DFT results

According to vdW-DF-cx, Zn3MgCdO5 [P1, #1] (uniaxial [010] strain of +1.2%) has a theoretical min. direct gap of 0.933 eV. According to rVV10, XeF4 [I4/m] (at 8 GPa) has a minimum optical phonon frequency ω_min at the Γ point (imaginary modes negative) of 183.0 1/cm. At the DFT (PBEsol) level, AuW2 [C2/m, #12] shows a Debye temperature from elastic constants of 270.2 K. According to WC, NiPd2Fe [P2/m, #10] (under 4 GPa pressure) has a density of states within about 0.2 eV of the Fermi energy of 0.957 states/eV per atom, an average electron speed at the Fermi level of 3.077 10⁵ m/s, a spin polarisation in the vicinity of the Fermi level of -69.43 % and a largest on-site spin moment of 3.059 Bohr magnetons. At the DFT (LDA) level, HgCd2Mg2Te5 [Cm, #8] (+1% (001) biaxial strain) shows an average electron effective mass of 0.08 mₑ. According to hybrid DFT (HSE06), AlLiSiGeO6 [P2, #3] (-0.5% (010) biaxial strain) has a theoretical E_gap of 6.3 eV. According to TPSS, Ni2MgSrSi2 [P-3m1, #164] has a density of states within about 0.2 eV of the Fermi energy of 0.455 states/eV per atom. According to WC, LuLiTe2 [R-3m, #166] has an average electron effective mass of 0.37 mₑ. At the MEAM (force field) level, Ni3FeCo2 [P4/mmm, #123] (remark: without LO-TO splitting) shows an ω_max(Γ) of 299 1/cm. At the PBEsol+DMFT level, MgCrMoO6 [Cm] shows a highest long-lived on-site d-electron moment in the paramagnetic (PM) phase of 1.837 Bohr magnetons and a largest instantaneous d-electron local moment of 2.262 Bohr magnetons. At the DFT (PBEsol) level, Co2ZrP2 [I4/mmm, #139] shows an E_form of -1.1 eV atom⁻¹. According to SevenNet-0 (machine-learned potential), yttrium gallium garnet (Ga5Y3O12) has a longitudinal wave speed cL in a polycrystal of 6.689 km/s, a transverse sound velocity vt of the polycrystalline aggregate of 3.626 km/s and a Debye temperature from elastic constants of 526.1 K. As measured, Ga5Y3O12 (Ia-3d) has a Debye temperature of 584 K (garnet, single crystal, from elastic constants, from measured elastic constants, Brillouin scattering). At the SG4 level, LiAg2TaSe4 [I-4] shows a V/N of 25 Å³/atom. At the HSE06+D3 level, C4H8N2O3 [P21, #4] (under 3 GPa pressure) shows a theoretical min. direct gap of 6.181 eV and an orientationally averaged effective hole mass (harmonic average) of 1.916 mₑ. According to DFT (r2SCAN), SnNb3C [Cmcm, #63] ((100) biaxial strain, ε∥ = +3%, ε⊥ = 0) has a half-trace of the in-plane stress tensor (compression negative) of 9.727 GPa. According to MACE-MPA-0+D3(BJ) (machine-learned potential), Ca3YNP2 [Immm] has a V/N of 22 Å³/atom.